Calculated properties

transition-state theory on rev-vdW-DF2//r2SCAN+rVV10 (no better than guessing on published processes) gives the initial uptake of RuO4 after the inhibitor (dimethylamino)trimethylsilane (100 Pa; a layer with a one-molecule gap in each cell wherever it stays) on bare Ru(0001) versus amorphous SiO2 with 4.1 OH per nm² (precursor at 10 Pa) (remark: this method missed its lab check on sticking probabilities; first steps on ideal surfaces, not a film's selectivity; one patch of a glass that a learned potential made; the slab has a lower form; this approach missed its lab check on selectivity; uptake on Ru(0001) may be too high; uptake on SiO2 may be too high) a log10 of the uptake rate on Ru(0001) over that on SiO2 (150 °C) of 14.9 and a log10 of the uptake rate on Ru(0001) over that on SiO2 (250 °C) of 13.2.